C14H15ClN2OPd (space group P-1) by r²SCAN+rVV10 => mean electron mass 6.10 m_e
La2TiP2N6 (space group R-3m) by r2SCAN => mean electron mass 1.20 m_e
CsYSeS (space group P6_3mc) by r²SCAN+rVV10 => mean electron mass 0.51 m_e
Sr2Rh3O8 (space group C2/m) by r2SCAN => mean electron mass 5.40 m_e
KRaAmWO6 (space group F-43m) by r2SCAN => mean electron mass 3.30 m_e
C10H13Cl3S2Se (space group P-1) by r²SCAN+rVV10 => mean electron mass 29.00 m_e
VSe2 (space group P-6m2) by r²SCAN+rVV10 => mean electron mass 1.30 m_e
BaSrCaMgSi2O8 (space group P3m1) by r2SCAN => mean electron mass 0.45 m_e
C12H16O3 (space group P-1) by r²SCAN+rVV10 => mean electron mass 13.00 m_e
Ba2Zr6PCl17 (space group I4/m) by r²SCAN+rVV10 => mean electron mass 21.00 m_e
CsMnCl3 (space group R-3m) by r²SCAN+U+rVV10 => mean electron mass 9.20 m_e
Tl3Y2ScTe6 (space group C2/m) by r²SCAN+rVV10 => mean electron mass 0.81 m_e
Rb2Eu2SbAs (space group P4mm) by r²SCAN+rVV10 => mean electron mass 1.20 m_e
Tutton salt Rb2Mg(SeO4)2·6H2O by r2SCAN => mean electron mass 0.63 m_e
Y2ZrSe5 (space group Pnma) by r2SCAN => mean electron mass 0.86 m_e
HgIr2S4 (space group Fd-3m) by r2SCAN => mean electron mass 0.43 m_e